Simulation summary

triclinic YNiZn11 [P-1, no. 2], neutral Ni-on-Zn antisite (next to 1 Ni, 2 Y and 9 Zn), 26-atom cell; MS1; density of states within about 0.4 eV of the Fermi level 0.390 states/eV per atom
Sc3Ni8In [R3m], Ga substituting for In, 1 in 4; HSE06; density of states within about 0.4 eV of the Fermi level 0.553 states/eV per atom
hexagonal Mg6AuBi2 [P-62m, no. 189], neutral Mg vacancy (10-fold site), 27-atom cell; rMS-RPBEl; density of states within about 0.4 eV of the Fermi level 0.348 states/eV per atom
Y3IrPtAgIn3 [P3]; r²SCAN+SOC; density of states within about 0.4 eV of the Fermi level 0.517 states/eV per atom
Y2Ni4AlGe3 [P-4m2]; PBEsol; density of states within about 0.4 eV of the Fermi level 0.607 states/eV per atom
orthorhombic Sr5Pd2Ag [Fmmm, no. 69], neutral N interstitial defect, 32-atom cell; r²SCAN+D3(BJ)-ATM; density of states within about 0.4 eV of the Fermi level 0.530 states/eV per atom
orthorhombic CoNi3Si8 [Cmmm, no. 65]; LDA; density of states within about 0.4 eV of the Fermi level 0.221 states/eV per atom
monoclinic ordered MoSi0.5Ge1.5 [Cm, no. 8], neutral Mo vacancy (next to 8 Ge and 2 Si), 36-atom cell; HSE12s; density of states within about 0.4 eV of the Fermi level 0.121 states/eV per atom
tetragonal FePt2Ni [P4mm, no. 99], Mn substituting for Fe, 1 in 8; PBEsol; density of states within about 0.4 eV of the Fermi level 1.182 states/eV per atom; spin polarisation near the Fermi level -21.02 %; largest spin moment on one atom 3.224 μB
AlB2-type vanadium diboride; LDA; density of states within about 0.4 eV of the Fermi level 0.401 states/eV per atom
tetragonal ordered Cs0.5K0.5InPb [P4mm, no. 99]; r2SCAN (remark: doubtful); density of states within about 0.4 eV of the Fermi level 0.191 states/eV per atom
tetragonal ZrWCoSi2 [I-4m2, no. 119], Nb substituting for W, 1 in 5; r2SCAN; density of states within about 0.4 eV of the Fermi level 0.601 states/eV per atom; spin polarisation near the Fermi level -11.67 %; net spin moment of the cell 10.99 μB; largest spin moment on one atom 1.604 μB
cubic TiRuNiAl [F-43m, no. 216], neutral Al-on-Ru antisite, 32-atom cell; M11-L; density of states within about 0.4 eV of the Fermi level 0.730 states/eV per atom
monoclinic Ta2Nb9 [C2/m, no. 12]; vdW-DF2; density of states within about 0.4 eV of the Fermi level 1.429 states/eV per atom
monoclinic ordered HfS0.5Te1.5 [C2/m, no. 12], neutral S vacancy, 36-atom cell; r²SCAN+D3(BJ); density of states within about 0.4 eV of the Fermi level 0.301 states/eV per atom
tetragonal Ti9ZnIn2 [P4/mmm, no. 123], neutral Ti vacancy (site 2 of 4), 24-atom cell; PBEsol; density of states within about 0.4 eV of the Fermi level 1.279 states/eV per atom
Sr2PdZnAl6 [R-3], Si substituting for Al, 1 in 24; OFR2; density of states within about 0.4 eV of the Fermi level 0.302 states/eV per atom
Pt3CuAl2 [P4/mmm], Ag substituting for Cu, 1 in 4; r²SCAN+SOC; density of states within about 0.4 eV of the Fermi level 0.294 states/eV per atom
tetragonal Mg3Pd12Ga [P4/mmm, no. 123], neutral Pd vacancy (site 4 of 5), 32-atom cell; HSE06; density of states within about 0.4 eV of the Fermi level 0.589 states/eV per atom
BaRu2O8 [P-1]; PBEsol (remark: doubtful: it relaxed to a cell whose proportions differ from the given one's by over 8%); density of states within about 0.4 eV of the Fermi level 0.623 states/eV per atom; spin polarisation near the Fermi level 39.87 %; largest spin moment on one atom 0.409 μB
PtAu7 [Fm-3m], neutral Au interstitial, 32-atom cell; optB88-vdW; density of states within about 0.4 eV of the Fermi level 0.288 states/eV per atom
SrCa2Cu2 [Cc], neutral Ca vacancy (3-fold site), 30-atom cell; vdW-DF2; density of states within about 0.4 eV of the Fermi level 0.664 states/eV per atom
orthorhombic Ti3Ir2CuGaAl2 [Amm2, no. 38], neutral Ti-on-Ir antisite, 27-atom cell; LDA; density of states within about 0.4 eV of the Fermi level 0.610 states/eV per atom
orthorhombic BaAg2 [Cmmm, no. 65], Li substituting for Ag, 1 in 16; r2SCAN (remark: doubtful); density of states within about 0.4 eV of the Fermi level 0.407 states/eV per atom